Zn2In2S5 (space group P-3m1) by r²SCAN+rVV10 -> magnetization M 0.00 μB per atom
gallium(III) phosphate (space group I-4) by HSE06 -> magnetization M 0.00 μB per atom
Cu3Au-type AuAg3 by r2SCAN -> magnetization M 0.00 μB per atom
Tl2Ba5Fe5(SO4)12 (space group P-1) by r²SCAN+U (remark: the magnetic order is undecided) -> magnetization M 0.06 μB per atom
cubic Cr3B7O13Br by r²SCAN+U -> magnetization M 0.00 μB per atom
TlSbO2 (space group Cc) by r²SCAN+rVV10 -> magnetization M 0.00 μB per atom
Be2SbI (space group I-42d) by r2SCAN -> magnetization M 0.00 μB per atom
BiZn2O2(PO4) (space group Pnma) by r2SCAN -> magnetization M 0.00 μB per atom